{"compound": "BiNbC2", "space_group": "P63mc", "system": "at 1 GPa", "method": "PET-OMAD-S+D3(BJ) (machine-learned potential)", "volume per atom [Å³/atom]": 17.2}